Simulation summary

InGaZnO4 (P2/m), Zn on Ga's site next to Zn on Ga's site, Ga and Zn ordered in rows, charge 0, spin 1, about C2h symmetry, nucleus: O with 1 Zn at 1.93 Å and 3 In at 2.17 to 2.20 Å, 2.92 Å from the atom with the most spin, mean of 2 alike; HSE06 hybrid DFT; Fermi contact hyperfine coupling a_iso of ¹⁷O: -3.45 MHz; anisotropic part b of the ¹⁷O hyperfine interaction (A∥ = a_iso + 2b): -3.49 MHz; CQ(¹⁷O): -1.00 MHz; EFG asymmetry (Vxx − Vyy)/Vzz: 0.39; net unpaired spin inside the atomic Voronoi polyhedron: 0.041 electrons; integrated s spin density inside the atomic PAW sphere: 0.001 electrons
α-cristobalite SiO2(101) surface with 4.9 single silanol groups/nm², reaction O-H* + TiBr4 → O-TiBr3* + HBr (first ligand exchange), 1.63 nm² supercell; HSE06-D3(BJ)//r2SCAN+rVV10; computed thin-slab band gap including surface states before the reaction: 7.75 eV; vacuum-referenced highest occupied level of the unreacted slab: -9.19 eV; vacuum-referenced LUMO level of the slab prior to the reaction: -1.44 eV; computed band gap of the thin slab after the reaction step (surface states included, any gas-phase product removed): 4.42 eV; E_HOMO (slab, vs. vacuum, after reaction, any gas product removed): -8.35 eV; E_LUMO − E_vac of the slab after reaction, with any gaseous byproduct removed: -3.93 eV
O(2×2)/Ru(0001) surface with hcp-site O at 1/4 ML coverage, surface Ru atom (bonded to O and 9 Ru, and to Cl of the adsorbate; 1.1 Å below the adsorbate-free surface's top heavy atom; one of 3 alike) beside reacted ClF3 (split into Cl (on Ru) and 3 × F (on Ru)), 0.99 nm⁻² coverage; RPBE ΔSCF on r2SCAN+rVV10 geometries (remark: its lab check passed, but had no case like this; other products may be lower); Fermi-referenced Ru 3d5/2 XPS binding energy calibrated to a single measured peak: 280.20 eV; EB(Ru 3d5/2) − EB(substrate Ru 3d5/2): 0.21 eV
SiHCl3 adsorbed on the W(110) surface; detailed balance with unit sticking on optB88-vdW//rev-vdW-DF2 (remark: the same calculation in rev-vdW-DF2 missed its lab check on binding energies; some starts fell apart, so it may be short-lived); log10 k_des(200 °C) in s⁻¹: 10.5; log10 k_des(300 °C) in s⁻¹: 11.4; log10 k_des(400 °C) in s⁻¹: 12.0
wurtzite AlN (P63mc), Y on Al's site next to a vacancy of Al, net spin 1 μB at charge -2 and 0 μB at charge -3, in a metastable form at charge -3; DD-r2SCAN + one-dimensional multiphonon theory with HSE06 coupling (remark: from an extrapolated curve; other routes probably dominate; depends on where the coupling is taken; such values missed their lab check badly, and real capture can be far faster); σp (direct multiphonon, 300 K, q = -3): 1.7e-22 cm²
SF6 adsorbed on Si(111), with one CH3 on each top Si atom, coverage 0.87 per nm², intact; RPBE-D3//r2SCAN+rVV10 (remark: not checked against measurements); binding energy to the surface (negative if bound): -0.15 eV
a-HfO2 with an OH site density of 6.7 sites/nm², reaction O-H* + HfCl4 → O-HfCl3* + HCl at a full inhibitor layer of butylamine (bound by BuNH2 + OH* → C4H10N* + H2O; 4.2 per nm²), 1.19 nm² supercell; ωB97M-V//r2SCAN+rVV10 (remark: not checked against measurements; one patch of a glass that a learned potential made); energy of the separated products relative to the separated reactants: -0.66 eV
free-standing fluorite-type CeO2 (Fm-3m) nanosheet with (111) faces and 2 cation layers, bare surfaces; r2SCAN+rVV10 (remark: not checked against measurements); tensile surface stress along the 7.67 Å in-plane lattice vector (compression negative): 3.55 N/m; surface stress τ transverse to the 7.67 Å unit-cell edge (τ > 0 tensile): 3.55 N/m; absolute in-plane shear surface stress parallel to the 7.67 Å cell edge: 0.00 N/m
beta-Si3N4, As substitutional on N, charge +1, spin 1/2, on the N site with 3 Si at a mean 1.73 Å, about C3h symmetry, nucleus: Si with 3 N at 1.70 to 1.71 Å and 1 As at 2.18 Å, 2.18 Å from the atom with the most spin, mean of 3 alike; DD-PBE0 on HSE06 geometries (remark: this charge is never the stable one); net unpaired spin inside the atomic Voronoi polyhedron: 0.013 electrons
N on O's site in amorphous Ga2O3, at an O site originally bonded to Ga at 1.86 Å, Ga at 1.90 Å, Ga at 1.92 Å; r2SCAN meta-GGA (remark: a learned potential made the glass; not checked against measurements, and a related check on crystals missed; one site in one model); (1+/1−) CTL above the VBM: 0.91 eV
reaction Ru(dmbd)(CO)3* → Ru(CO)3* + dmbd* on Ru/Si-terminated CsCl-type RuSi(110), dmbd: 2,3-dimethylbutadiene; harmonic transition-state theory on RPBE//rev-vdW-DF2 (remark: the path may rise further; only an estimate, as no saddle converged); log10 of the backward rate constant in site⁻¹ s⁻¹ at 300 °C and unit coverages: -1.1; base-10 logarithm of the reactive sticking coefficient at 300 °C: -18.0
the gas-phase ion-pair formation e⁻ + ZnEt(CF3) → Zn(CF3)⁻ + C2H5⁺ + e⁻; ωB97M-V//ωB97X-D3(BJ) (remark: not checked against measurements); thermodynamic threshold energy at 0 K: 9.12 eV
CH3I* → CH3* + I* on Mo(110); r2SCAN+rVV10//rev-vdW-DF2 (remark: the same calculation in rev-vdW-DF2 missed its lab check); forward barrier Ea,fwd, referenced to the adsorbed reactant: 0.24 eV; saddle-point energy with respect to the gaseous reactant: -1.18 eV
BHOC(CH3)(CHC(CH3)(O))* → acac* + BH* on Rh(211), acac: acetylacetonate; r2SCAN+rVV10//rev-vdW-DF2 (remark: the same calculation in rev-vdW-DF2 missed its lab check; a bond is so stretched that an adsorbate may be little more than its pieces; the slab's lower magnetic state isn't used; further bonds break past the saddle); forward barrier Ea,fwd, referenced to the adsorbed reactant: 0.47 eV
acac* + O* → CH3C(O)CHC(CH2)O* + OH* on the Cu(111) surface, acac: acetylacetonate; rev-vdW-DF2 (remark: this method missed its lab check; a lower minimum lies just before the saddle); reaction barrier referenced to the separately adsorbed reactants: 0.46 eV